First-principles data

compound	symmetry	theory	density of states within about 0.4 eV of the Fermi level [states/eV per atom]
GeSiCSn	R3m	AM05	0.064